First-principles data

Task: estimate the PBEsol result for Ta3Sc2Zn (P4/mmm) (remark: without LO-TO splitting).
Answer: maximum zone-center phonon frequency (no LO-TO splitting) 211 cm-1

Q: What does r²SCAN give for orthorhombic Zn<sub>4</sub>Si (Cmmm, no. 65)?
A: The DOS within ~0.2 eV of E<sub>F</sub> is 0.277 states/eV per atom, the Drude plasma energy ħω_p averaged over directions is 8.044 eV and the direction-averaged ρλ is 9.461 10⁻¹⁶ Ω m².

Q: What does LDA give for layered perovskite Rb<sub>2</sub>MgF<sub>4</sub>?
A: The lowest zone-centre optic mode frequency (negative when imaginary) is 90.29 cm-1.

Q: What does PBEsol give for monoclinic In<sub>4</sub>NSbPAs (Cm, no. 8) (uniaxially strained by +0.75% along [010])?
A: The cell volume per atom is 25.0 Å^3/atom.

Q: What does r²SCAN give for monoclinic SrTlClBr<sub>2</sub> (P2<sub>1</sub>/m, no. 11)?
A: The average electron effective mass is 0.76 m_e.

Task: estimate the r²SCAN result for triclinic Mn<sub>3</sub>HgTe<sub>4</sub> (P1, no. 1) (uniaxial strain ∥ [010]: +3%, transverse dimensions constant).
Answer: magnetic moment 0.00 μ_B/atom

Q: What does PET-OMat-S (machine-learned potential) give for Ca2Pd2Ru2Si3Ge (C2)?
A: The G<sub>Hill</sub> is 62.58 GPa, the Young's modulus (Voigt–Reuss–Hill average) is 157.7 GPa, the maximum phonon frequency at Γ (simulation cell) is 369.6 cm-1, the CaPdRuGe<sub>2</sub>–CaPdRuSi<sub>2</sub> mixing energy (I-4m2 endmembers as reference) is 0.264 meV atom⁻¹, the ν<sub>H</sub> is 0.260 and the longitudinal sound speed in the polycrystalline material is 5.589 km/s.

Task: estimate the AM05 result for tetragonal Mg<sub>3</sub>BN<sub>3</sub> (P4/mmm, no. 123).
Answer: calculated energy band gap 0.24 eV

Q: What does optB88-vdW give for cubic ZrCoNiZn (F-43m, no. 216)?
A: The DOS within ~0.2 eV of E<sub>F</sub> is 0.856 states/eV per atom and the ⟨v<sub>F</sub>⟩ is 3.129 10⁵ m/s.

Task: estimate the r²SCAN result for monoclinic Rb<sub>2</sub>PbI<sub>4</sub> (C2/m, no. 12).
Answer: average electron effective mass 0.54 m_e

Q: What does HSE06 give for BaMg4Ga2Si (P4/mmm)?
A: The DOS within ~0.2 eV of E<sub>F</sub> is 0.292 states/eV per atom, the G<sub>Hill</sub> is 35.40 GPa, the Young's modulus (Voigt–Reuss–Hill average) is 84.29 GPa, the C11 is 86.28 GPa, the C12 is 26.82 GPa and the C13 is 22.96 GPa.

Q: What does r²SCAN give for rhombohedral BaMgAg<sub>2</sub> (R-3m, no. 166)?
A: The density is 5.472 g/cm^3, the mean nearest-neighbour distance is 2.959 Å, the unit-cell parameter a is 4.835 Å, the unit-cell parameter c is 16.97 Å and the mean distance between the silver site and the 10 closest atoms is 3.164 Å.

Q: What does PBEsol give for TiGe (Imm2) (on the lattice of SnGe) (remark: without LO-TO splitting)?
A: The maximum zone-center phonon frequency (no LO-TO splitting) is 326 cm-1.

Q: What does r²SCAN+D4 give for CdMg4S4Se (I-4m2) (-4.5% biaxial strain in the (110) plane)?
A: The lowest zone-centre optic mode frequency (negative when imaginary) is 50.54 cm-1, the average ε<sub>∞</sub> is 4.216 and the long-wavelength index of refraction (isotropic average) is 2.053.

Q: What does PBEsol give for tetragonal Y<sub>2</sub>GeMoO<sub>8</sub> (I-4, no. 82) (remark: doubtful: the cell is unstable against strain in DFT)?
A: The C11 is 256.0 GPa, the C12 is 138.4 GPa, the C13 is 91.27 GPa, the C33 is 227.6 GPa and the C44 is 21.89 GPa.

Q: What does HSE03 give for tetragonal ordered Ta<sub>0.25</sub>Nb<sub>1.75</sub>Mo (I4/mmm, no. 139)?
A: The calculated energy band gap is 0.00 eV.

Task: estimate the HSE06+D3(BJ) result for rhombohedral PtTe (R-3m, no. 166) ((0001) in-plane biaxial strain of +0.8%).
Answer: DOS within ~0.2 eV of E<sub>F</sub> 0.368 states/eV per atom, ⟨v<sub>F</sub>⟩ 10.10 10⁵ m/s, strain energy 1.536 meV atom⁻¹ and average in-plane normal stress (+ tensile, − compressive) 1.378 GPa

Q: What does PBEsol+DMFT give for monoclinic MgFe<sub>2</sub>O<sub>3</sub> (C2/m, no. 12) (3 GPa) (remark: not the ground state)?
A: The max. long-lived d moment (PM state) is 3.845 μ_B and the instantaneous d-shell moment (maximum over sites) is 3.865 μ_B.

Task: estimate the r²SCAN result for monoclinic Sr<sub>3</sub>Ca<sub>3</sub>GeO<sub>8</sub> (C2/m, no. 12).
Answer: static ε<sub>r</sub> 15.8

Q: What does LC-ωPBE give for rhombohedral ordered In<sub>0.5</sub>Al<sub>0.5</sub>P<sub>0.5</sub>As<sub>0.5</sub> (R3m, no. 160)?
A: The cell volume per atom is 23.3 Å^3/atom.

Task: estimate the HLE17 result for trigonal GaSnIO<sub>6</sub> (P312, no. 149).
Answer: average electron effective mass 0.47 m_e

Task: estimate the BEEF-vdW result for cubic Ta<sub>3</sub>Ni (Pm-3n, no. 223).
Answer: ν<sub>H</sub> 0.294, longitudinal sound speed in the polycrystalline material 4.679 km/s, transverse wave speed c<sub>T</sub> in a polycrystalline solid 2.527 km/s and θ<sub>D</sub> from the mean sound velocity 329.0 K

Q: What does CAM-B3LYP give for monoclinic ordered BeBr<sub>1.5</sub>I<sub>0.5</sub> (Cm, no. 8)?
A: The calculated minimum vertical band gap is 8.942 eV.

Task: estimate the PBEsol result for tetragonal Tl<sub>2</sub>Ga<sub>2</sub>AlAs<sub>5</sub> (I-4m2, no. 119).
Answer: formation energy from the elements -0.13 eV atom⁻¹